At the GGA-PBEsol level, Ba2SrMnS6 (space group Fm-3m) shows a net moment of 0.33 μB/atom. At the r2SCAN meta-GGA level, the (110) face of manganese iron arsenide Mn2FeAs (space group F-43m, no. 216) (6.0 Å thick film) shows a net moment of 2.09 μB/atom.